DFT results

Formula & System & Theory & Remark & Activation barrier relative to the adsorbed state [eV] & Saddle-point energy relative to the separated reactants [eV] & Backward barrier from the adsorbed products [eV] & Overall reaction barrier, maximum energy rise from any state to a subsequent state, including product desorption [eV] \\
\hline
α-cristobalite SiO2(101) with 4.9 single silanols per nm² & reaction O-H* + CoCp(CO)2 → O-Co(CO)2* + CpH (first ligand exchange), 1.63 nm² cell & r2SCAN+rVV10 & this method missed its lab check on barriers; a spin crossing wasn't calculated & 1.88 & 1.10 & 0.75 & 2.20 \\